Computed values

the reaction HF* + O* → OH* + F* on Mo(111) | harmonic transition-state theory on optB88-vdW//rev-vdW-DF2 (remark: the same calculation in rev-vdW-DF2 missed its lab check on barriers) | 200 °C forward rate constant per site at unit coverages, log10(k/s⁻¹): 10.5 | 300 °C forward rate constant per site at unit coverages, log10(k/s⁻¹): 11.0 | 400 °C forward rate constant per site at unit coverages, log10(k/s⁻¹): 11.3
reaction Ru(CH2CHCHCH2)(PhEt)* → Ru(cyclo[C(CHCH3)CHCHCHCHCH])(CH2CHCHCH2)* + H* on Ru(0001) precovered with 10.1 H per nm², 1.59 nm² cell, PhEt: ethylbenzene | harmonic transition-state theory on rev-vdW-DF2 (remark: this method missed its lab check on clean surfaces' barriers; the search may have missed a lower arrangement of the layer; may be too fast, as any rise to the separated fragments isn't counted) | log10 of the forward rate constant in s⁻¹ at 200 °C: 9.0 | log10 of the forward rate constant in s⁻¹ at 300 °C: 9.6 | log10 of the forward rate constant in s⁻¹ at 400 °C: 10.0 | log10 of the unblocked reaction probability per gas-surface encounter at 300 °C (no blocking by the layer): 0.0